HfO₂(1̄11) (monoclinic, hydroxylated, 2.3 terminal OH + 2.3 bridging OH + 2.3 H₂O per nm²), F atom (bonded to Mo, and to Hf of the surface; accepting an H bond from O; F-Mo 2.01 Å, F-surface Hf 2.40 Å) of intact adsorbed MoF6, areal coverage of 0.76 per square nanometer by HSE06 ΔSCF on r²SCAN+rVV10 geometries (remark: its lab check passed, but had no case like this; a bond of the surface opens) -> EB(F 1s) (adsorbate-free surface E_vac = 0, calibrated to one experimental line) 690.08 eV